Computed values

| crystal | symmetry | system | method | remark | ΔEf [eV] |
|---|---|---|---|---|---|
| monoclinic Ga₃In₄P₆As | #8 | neutral Ga_In center (site 4 of 4), 42-atom cell, from the pure elements | OFR2 | doubtful: it includes the strain energy of another functional's geometry | -0.34 |
| orthorhombic Sn₂AuCu₄Ag | #38 | neutral Sn_Cu center (site 1 of 2), 32-atom cell, from the pure elements | r2SCAN+SOC | doubtful: it includes the strain energy of another functional's geometry | 1.45 |
| monoclinic Zn₅CdO₆ | #8 | neutral V_Zn center (site 2 of 5), 24-atom cell, from the pure elements | DFT (PBEsol) | - | 5.31 |
| Ga4PAs3 | P3m1 | neutral P-on-Ga antisite (site 6 of 8), 48-atom cell, from the pure elements | r2SCAN+D3(BJ) | doubtful: it includes the strain energy of another functional's geometry | 2.81 |
| WMoAl10 | P312 | neutral W-on-Al antisite (site 2 of 5), 36-atom cell, from the pure elements | MACE-MPA-0 (machine-learned potential) | - | 0.30 |
| MnRh2TeO8 | P2/m | neutral He interstitial, 24-atom cell, from the pure elements | optB88-vdW | doubtful: it includes the strain energy of another functional's geometry | 1.65 |
| orthorhombic Mo₂WTi₃B₄ | #38 | neutral Nᵢ center, 30-atom cell, from the pure elements | r2SCAN-L | doubtful: it includes the strain energy of another functional's geometry | -0.19 |
| monoclinic AlGa₅N₄As₂ | #8 | neutral V_As center (next to 2 Al and 2 Ga), 36-atom cell, from the pure elements | hybrid DFT (HSE06) | doubtful: it includes the strain energy of another functional's geometry | 0.66 |